Computed values

Lu$_{3}$Si$_{5}$H (#189) / r2SCAN / ρ: 7.34 g cm⁻³ / energy relative to the most stable decomposition products: 30 meV atom⁻¹ / cohesive energy per atom: 4.87 eV atom⁻¹ / DOS at the Fermi level: 0.16 per eV per atom
K2NaZn3P3 (P-62m) / rev-vdW-DF2 / mean atomic volume: 23 Å³ per atom
TiSnO$_{4}$ (#109) / HSE06 / theoretical smallest direct gap: 3.44 eV
Ba$_{4}$BeO$_{3}$Te$_{2}$ (#194) / HSE06 / theoretical energy band gap: 3.2 eV
LiAlF$_{4}$ (#66) / PBE0 / theoretical smallest direct gap: 10.58 eV / ρ: 2.54 g cm⁻³
B1 MgO, temperature: 300, carriers: electrons, doping: 19 / r2SCAN / electron drift mobility along the second-best axis at room temperature from AMSET: 234 cm²/(V s) / POP share of the total electron scattering rate at room temperature (pure crystal): 93 % / Fröhlich scattering rate for electrons in the pristine material at room temperature: 18.6 per ps / μ$_{n}$ from AMSET at room temperature and 10¹⁹ electrons/cm³: 121 cm²/(V s) / electron conductivity σ$_{n}$ at room temperature (10¹⁹ electrons/cm³, AMSET): 194 S/cm / zT_max (n-type, 300 K, assumed κ$_{lat}$): 0.12
LiTaMoO$_{6}$ (#113) / r2SCAN / magnetic moment: 0.0 μ_B/atom
LaAgSe$_{2}$ (#113) / r2SCAN / electron DOS mass: 0.31 m0 / minimum directional electron effective mass: 0.28 m0 / electron effective mass in the heaviest direction: 0.35 m0 / interband spacing to the next-higher band at the electron band edge: 0.67 eV / hole density-of-states effective mass: 0.73 m0 / lowest hole effective mass in any crystal direction: 0.59 m0